First-principles data

In2NP [R3m], +2% biaxial strain in the (0001) plane by GGA-PBE -> strain normal to the (0001) plane -1.121 %
trigonal K4 O6 Sb1 Ta1 [P3, no. 143] by r²SCAN -> elastic constant C33 130.2 GPa, elastic constant C44 2.94 GPa, Poisson's ratio (Hill average) 0.357